First-principles data

Formula, Space group, Functional, Remark, "Electrical resistivity due to phonon scattering at 373 K, current along a [micro-ohm cm]", Phonon-limited electrical resistivity along c at 373 K [micro-ohm cm], Direction-averaged phonon-limited resistivity at 373 K [micro-ohm cm]
YNi2Ge2, #139, r2SCAN+SOC + Boltzmann transport, the same calculation in r2SCAN missed its lab check, 37.5, 19.7, 28.8